DFT results

When Pd3NiSi4 (space group Pm, no. 6) is calculated with r2SCAN, the average nearest-neighbor distance around Si (CN = 6) is 2.475 angstrom.

We ran r2SCAN on Hf3SiO8 (space group Immm, no. 71) and found that its average nearest-neighbor distance around Si (CN = 6) is 1.842 angstrom.

We ran r2SCAN on Ba3Cu6Si2Ge (space group C2/m) and found that its average nearest-neighbor distance around Si (CN = 6) is 2.429 angstrom and its average nearest-neighbor distance around Ge (CN = 6) is 2.471 angstrom.

We ran r2SCAN on Ni6TiSi2Ge2 (space group Amm2, no. 38) and found that its average nearest-neighbor distance around Si (CN = 6) is 2.299 angstrom.

When Y12SiGeTe6Se4 (space group C2/m, no. 12) is calculated with r2SCAN, the average nearest-neighbor distance around Si (CN = 6) is 2.783 angstrom and the average nearest-neighbor distance around Ge (CN = 6) is 2.822 angstrom.

We ran r2SCAN on Hf8Au2SiGeC4 (space group Imm2, no. 44) and found that its average nearest-neighbor distance around Si (CN = 6) is 2.816 angstrom.